First-principles data

1. zinc-blende AsGa (No. 216): HSE06 hybrid DFT As–Ga interatomic distance (4 closest Ga neighbours) 2.45 Å, stretching force constant between arsenic and each of its 4 nearest gallium atoms 6.1 eV/Å²
2. wurtzite GaN (No. 186), substitutional arsenic on the nitrogen site, charge state q = 0: DFT (PBEsol) As–Ga interatomic distance (3 closest Ga neighbours) 2.24 Å, stretching force constant between arsenic and each of its 3 nearest gallium atoms 13.4 eV/Å², distance between As and its 4th closest Ga neighbour 2.26 Å, As–Ga stretching force constant for the 4th nearest Ga atom 12.1 eV/Å²
3. corundum-type Ga$_2$O$_3$, substitutional arsenic on the oxygen site, charge state -1: HSE06 hybrid DFT As–Ga interatomic distance (2 closest Ga neighbours) 2.20 Å, stretching force constant between arsenic and each of its 2 nearest gallium atoms 17.0 eV/Å², distance from As to each of its 3rd to 4th closest Ga neighbors 2.26 Å, As–Ga bond-stretching force constant k (3rd–4th closest Ga atoms) 13.4 eV/Å²